DFT results

harmonic transition-state theory on optB88-vdW//rev-vdW-DF2 predicts that N₂H₄* → NH₂NH* + H* on Ir(111) already carrying 2.9 × 10¹⁴ CH₂CHCH₂/cm² (A = 1.03 nm²) (remark: the same calculation in rev-vdW-DF2 missed its lab check on clean surfaces' barriers) has a log10 of the forward rate constant in s⁻¹ at 200 °C of 6.1, a log10 of the forward rate constant in s⁻¹ at 300 °C of 7.1 and a log10 of the forward rate constant in s⁻¹ at 400 °C of 7.9. harmonic transition-state theory on optB88-vdW//rev-vdW-DF2 gives the reaction RhCp(CO)* → Rh(CO)* + (Cp)* on Rh(211) (remark: the same calculation in rev-vdW-DF2 missed its lab check on barriers; an adsorbate's ring lies on the surface, and has nearly left its metal; the saddle has no imaginary mode on a rigid slab) a log10 of the forward rate constant in s⁻¹ at 200 °C of 9.5, a log10 of the forward rate constant in s⁻¹ at 300 °C of 10.1 and a log10 of the forward rate constant in s⁻¹ at 400 °C of 10.5. harmonic transition-state theory on r2SCAN+rVV10//rev-vdW-DF2 gives the reaction Ru(cymene)(chd)* → Ru(cymene)* + chd* on Ru(0001) precovered with 5.0 O per nm² (1.59 nm² cell, chd: 1,3-cyclohexadiene, cymene: p-cymene) (remark: the same calculation in rev-vdW-DF2 missed its lab check on clean surfaces' barriers; the barrier may be too high, as the path starts above the reactants' lowest state; the path may rise further; only an estimate, as no saddle converged; may be too fast, as any rise to the separated fragments isn't counted) a log10 of the forward rate constant in s⁻¹ at 200 °C of -0.6, a log10 of the forward rate constant in s⁻¹ at 300 °C of 1.8 and a log10 of the forward rate constant in s⁻¹ at 400 °C of 3.5. harmonic transition-state theory on optB88-vdW//rev-vdW-DF2 gives the reaction MoHCp(CO)3* + O* → MoH(cyclo[CCHCHCHCH])(CO)3* + OH* on Mo(110) precovered with 11.4 O per nm² (1.75 nm² cell) (remark: the same calculation in rev-vdW-DF2 missed its lab check on clean surfaces' barriers; a bond is so stretched that an adsorbate may be little more than its pieces; it may split as it lands; the layer rearranges into a lower form than its reference; the layer has a lower arrangement that the search missed; the barrier may be far too high, as the path may not begin at the reactant's lowest pose; the layer rearranges into a higher form than its reference, and a lower one may exist; may be too fast, as any rise to the separated fragments isn't counted) a log10 of the forward rate constant in s⁻¹ at 200 °C, per site at unit coverages of -12.7, a log10 of the forward rate constant in s⁻¹ at 300 °C, per site at unit coverages of -8.3 and a log10 of the forward rate constant in s⁻¹ at 400 °C, per site at unit coverages of -5.2.